Computed values

crystal	symmetry	theory	L* (CIELAB colour)	redness (a*)	colour coordinate b*	chroma in the CIE L*a*b* colour space
Sr₂Ag₁₂Ga₅	R3̄m	r2SCAN meta-GGA	89	-1	8	8
La₂Pt₆CuB	R3̄m	r2SCAN meta-GGA	79	-1	7	7
TiNi₆Cu	P4/mmm	r2SCAN meta-GGA	85	1	1	1
Mg3PtAl3Ge2	P-62m	r2SCAN meta-GGA	81	-2	5	5